Calculated properties

Crystal  Symmetry  Case  Theory  Ionization potential [eV]
orthorhombic ordered Ge0.5Si0.5O2  Cmmm, no. 65  (010) face, 12.3 Å thick layer  HSE06@PBE  9.14